DFT results

r2SCAN meta-GGA run on FrNaH2 (P4/nmm) finished: formation energy = -0.24 eV/atom
OFR2 run on MoPt3 (P4/mmm, no. 123) finished: density of states within about 0.4 eV of the Fermi level = 0.824 states/eV per atom
DFT (PBEsol) run on Ga4Al2P3Sb3 (Pm), Si substituting for Ga (next to 1 P and 3 Sb), 1 in 8 (remark: doubtful) finished: substitution energy = 0.85 eV
r2SCAN meta-GGA run on ordered Hg0.4Zn0.6S0.6Se0.4 (R3m, no. 160), neutral Zn vacancy (VZn) (site 1 of 3), 40-atom simulation cell, with respect to the elemental phases (remark: doubtful) finished: formation energy = 2.72 eV
r2SCAN meta-GGA run on Cu2HfSSe2 (P-1, no. 2), neutral S vacancy (VS), 24 atoms per supercell finished: mean outward shift of the defect site's first shell of neighbours = -0.101 Å, largest shift of a host atom = 0.361 Å
MACE-MPA-0+D3(BJ) (machine-learned potential) run on CdIn2GeAs4 (I-42m, no. 121) finished: volume = 27.1 Å³/atom
r2SCAN+rVV10 run on 2H-SnS2 (P-3m1), Ir substituting for Sn, 1 in 9 (remark: doubtful: a missing or small moment may come from starting with too little spin, or none) finished: calculated widest gap near the Fermi level = 1.665 eV, calculated gap between filled and empty levels = 0.000 eV [expt.: undoped SnS2 (2H, P-3m1): band gap 2.2 eV (indirect)]
DFT (PBEsol) run on Ta4GaAlC2 (Amm2) finished: volume = 14.1 Å³/atom
SOGGA run on Sc2CoGa (Fm-3m, no. 225) (remark: not the ground state; doubtful: it includes the strain energy of another functional's geometry) finished: formation energy = -0.46 eV/atom
r2SCAN meta-GGA run on ordered Sc0.5Al0.5N (R3m, no. 160), C at the N position (CN) (next to 4 Sc), site fraction 1/16 finished: lattice constant a = 3.254 Å, lattice constant c = 32.70 Å, mean distance from the doped site to its 4 nearest neighbours = 2.143 Å, change in volume per atom = 0.812 %
r2SCAN+rVV10 run on Ta2PdSe6 (C2/m, no. 12), neutral Pd vacancy (VPd), 45 atoms per supercell finished: mean outward shift of the defect site's first shell of neighbours = 0.005 Å, largest shift of a host atom = 0.135 Å
r2SCAN meta-GGA run on Cd3S2Se (Immm, no. 71), neutral Se-on-S antisite defect (SeS), 30 atoms per supercell finished: calculated widest gap near the Fermi level = 0.291 eV, calculated gap between filled and empty levels = 0.291 eV
DFT (PBEsol) run on Pd5Ag4Zn (P4/mmm, no. 123), neutral Ag vacancy (VAg) (site 2 of 2), 40 atoms per supercell finished: density of states within about 0.4 eV of the Fermi level = 0.539 states/eV per atom
EAM (force field) run on PdAu4Ag3(100) slab (I4/mmm, no. 139), 6.1 Å thick finished: surface energy = 1.10 J/m2
DFT (PBEsol) run on SrAc2S2H4 (I4/mmm, no. 139) finished: calculated smallest direct gap = 1.783 eV
MACE-MPA-0 (machine-learned potential) run on BiTeO4 (Cc), neutral O vacancy (site 8 of 8), 24-atom cell, from the pure elements finished: formation energy = 1.63 eV
SCAN run on kotulskite (palladium monotelluride), Bi at the Pd position (BiPd), x_Bi = 12.5% finished: density of states within about 0.4 eV of the Fermi level = 0.527 states/eV per atom
r2SCAN meta-GGA run on MgLaNO (Pmc2_1, no. 26) finished: lattice constant a = 3.975 Å, lattice constant b = 6.017 Å, lattice constant c = 5.459 Å, density = 4.914 g/cm³, mean distance to the nearest neighbour = 2.118 Å, mean distance from O to its 2 nearest neighbours = 1.991 Å
HSE06 hybrid DFT run on Y2BiTe (R-3m, no. 166), neutral interstitial O atom (O(i)), 28-atom simulation cell, with respect to the elemental phases (remark: doubtful: it includes the strain energy of another functional's geometry) finished: formation energy = -4.16 eV
HSE06 hybrid DFT run on Fr3HF2 (P-3m1, no. 164) finished: electron effective mass = 0.38 m_e
r2SCAN meta-GGA run on 211 MAX phase Nb2AlC, Sn at the Al position (SnAl), x_Sn = 5.56% finished: density of states within about 0.4 eV of the Fermi level = 0.345 states/eV per atom
Stillinger-Weber (force field) run on ordered Cd0.75Zn0.25Se (I-42m, no. 121) finished: bulk modulus = 57 GPa
DFT (PBEsol) run on Ti2CrRh(110) slab (P4/mmm, no. 123), 6.4 Å thick finished: work function = 4.48 eV
r2SCAN meta-GGA run on La5Co2Ge (Fmmm), neutral Ge-on-Co antisite, 32-atom cell finished: mean outward shift of the defect site's first shell of neighbours = 0.122 Å, largest shift of a host atom = 0.694 Å
DFT (PBEsol) run on InSbTe2(11-20) slab (R3m, no. 160), 8.6 Å thick finished: mean distance to the nearest neighbour = 2.918 Å, distance between the film's outermost nuclei = 6.593 Å, shortest distance between two atoms = 2.812 Å
PBEsol+DMFT run on Ni5Cu (P4/mmm) finished: largest lasting moment of a d shell in the paramagnet = 0.324 μB, largest instantaneous moment of a d shell = 1.042 μB, mass enhancement of the quasiparticles = 2.234
DFT (PBEsol) run on Ag3CuIn3 (P6_3/mmc, no. 194) finished: formation energy = 0.02 eV/atom
LAK run on TaNbC2 (R3m), O substituting for C (site 2 of 8), 12.5% O finished: density of states within about 0.4 eV of the Fermi level = 0.340 states/eV per atom
HSE06 hybrid DFT run on ordered Cd0.4Zn0.6Se (R3m, no. 160) finished: calculated band gap = 1.73 eV
HSE06 hybrid DFT run on Au5Zn4Al (P4/mmm), (110) surface, 8.9 Å film finished: density of states within about 0.2 eV of the Fermi level = 0.225 states/eV per atom
LDA (VWN) run on Ta2MnRu(110) slab (P4/mmm, no. 123), 4.3 Å thick finished: calculated band gap = 0.00 eV
r2SCAN meta-GGA run on LaIrAs2 (R-3m), neutral As-on-Ir antisite, 32-atom cell, from the pure elements finished: formation energy = 2.87 eV